According to r2SCAN, NV2W in #12 has an electronic density of states near the Fermi level (within about 0.2 eV) of 0.661 states/eV per atom, an avg. Fermi velocity vF of 3.947 10⁵ m/s, a ħω_p (directional average) of 5.484 eV and a bulk resistivity × MFP, directional mean of 7.898 10⁻¹⁶ Ω m².